- CaHfO3/BaSn0.75Ti0.25O3 on KNbO3(001): a dielectric-dependent hybrid+SOC hole barrier from the first layer into the second 0.0639 eV, computed first layer's gap 6.68 eV, computed second layer's gap 4.71 eV